First-principles data

KB4N4 (space group P-6m2) by r2SCAN, for the best-conducting or the mean polarisation → threshold energy for interband transitions to give ε″ = 1 (most conductive or averaged polarisation) 5.31 eV, lowest plasmon resonance energy (max-conductivity or avg. polarization) 1.77 eV
SrPtSb (space group P-6m2) by r2SCAN, for the best-conducting or the mean polarisation → threshold energy for interband transitions to give ε″ = 1 (most conductive or averaged polarisation) 0.87 eV
Li₃H₂ (space group P-3m1) by r2SCAN+rVV10, for the best-conducting or the mean polarisation → threshold energy for interband transitions to give ε″ = 1 (most conductive or averaged polarisation) 2.65 eV, lowest plasmon resonance energy (max-conductivity or avg. polarization) 2.09 eV
Li5Pt3B (space group P-62m) by r2SCAN, for the best-conducting or the mean polarisation → threshold energy for interband transitions to give ε″ = 1 (most conductive or averaged polarisation) 0.49 eV, lowest plasmon resonance energy (max-conductivity or avg. polarization) 1.50 eV
CaPb2PdO6 (space group Cmmm) by r2SCAN, for the best-conducting or the mean polarisation → threshold energy for interband transitions to give ε″ = 1 (most conductive or averaged polarisation) 0.83 eV
ZnB2N2 (space group R-3m) by r2SCAN+rVV10, for the best-conducting or the mean polarisation → threshold energy for interband transitions to give ε″ = 1 (most conductive or averaged polarisation) 2.32 eV, lowest plasmon resonance energy (max-conductivity or avg. polarization) 1.71 eV
Ti₂Mo₃S₁₀ (space group P3m1) by r2SCAN, for the best-conducting or the mean polarisation → threshold energy for interband transitions to give ε″ = 1 (most conductive or averaged polarisation) 0.80 eV
LiI3 (space group P-62m) by r2SCAN+D4, for the best-conducting or the mean polarisation → threshold energy for interband transitions to give ε″ = 1 (most conductive or averaged polarisation) 6.17 eV, lowest plasmon resonance energy (max-conductivity or avg. polarization) 4.58 eV
tetragonal germanium monophosphide (space group I4mm) by r2SCAN, for the best-conducting or the mean polarisation → threshold energy for interband transitions to give ε″ = 1 (most conductive or averaged polarisation) 1.30 eV, lowest plasmon resonance energy (max-conductivity or avg. polarization) 18.74 eV
CsTlI₃ (space group Cm) by r2SCAN+rVV10, for the best-conducting or the mean polarisation → threshold energy for interband transitions to give ε″ = 1 (most conductive or averaged polarisation) 4.10 eV, lowest plasmon resonance energy (max-conductivity or avg. polarization) 2.60 eV
NaHfSeS (space group R-3m) by r2SCAN+rVV10, for the best-conducting or the mean polarisation → threshold energy for interband transitions to give ε″ = 1 (most conductive or averaged polarisation) 2.24 eV, lowest plasmon resonance energy (max-conductivity or avg. polarization) 1.82 eV
indium(II) telluride (space group F-43m) by r2SCAN+rVV10, for the best-conducting or the mean polarisation → threshold energy for interband transitions to give ε″ = 1 (most conductive or averaged polarisation) 0.69 eV, lowest plasmon resonance energy (max-conductivity or avg. polarization) 1.04 eV
NaBr₂ (space group I4/mmm) by r2SCAN+rVV10, for the best-conducting or the mean polarisation → threshold energy for interband transitions to give ε″ = 1 (most conductive or averaged polarisation) 7.87 eV, lowest plasmon resonance energy (max-conductivity or avg. polarization) 5.00 eV
Sr₂Ti₂O₅ (space group P4/mmm) by r2SCAN, for the best-conducting or the mean polarisation → threshold energy for interband transitions to give ε″ = 1 (most conductive or averaged polarisation) 4.08 eV, lowest plasmon resonance energy (max-conductivity or avg. polarization) 2.33 eV
TaBr₂F₂ (space group Cmmm) by r2SCAN, for the best-conducting or the mean polarisation → threshold energy for interband transitions to give ε″ = 1 (most conductive or averaged polarisation) 4.16 eV, lowest plasmon resonance energy (max-conductivity or avg. polarization) 1.99 eV
antiperovskite Sc₃SnC by r2SCAN, for the best-conducting or the mean polarisation → threshold energy for interband transitions to give ε″ = 1 (most conductive or averaged polarisation) 0.91 eV, lowest plasmon resonance energy (max-conductivity or avg. polarization) 0.66 eV